Simulation summary

When atomic H adsorbed on Ru(0001) precovered with 10.1 H per nm² (1.59 nm² cell) is calculated with r²SCAN+rVV10//rev-vdW-DF2 (remark: the same calculation in rev-vdW-DF2 missed its lab check on clean surfaces; the search may have missed a lower arrangement of the layer; the clean surface's cell may differ in width), the ΔΔE_ads vs. clean surface (positive = weaker binding) is 0.09 eV.